PBEsol ΔSCF on r2SCAN+rVV10 geometries predicts that an I atom (bonded to Hf; accepting 2 H bonds from O; one of 4 alike) of intact adsorbed HfI4 on hydroxyl-terminated α-Al2O3(0001) at a bridging OH coverage of 15.3 nm⁻² (areal coverage of 0.73 per square nanometer) (remark: not checked against measurements) has a core-level I 3d5/2 binding-energy shift (relative to I bonded to Hf in gaseous HfI4) of -3.35 eV.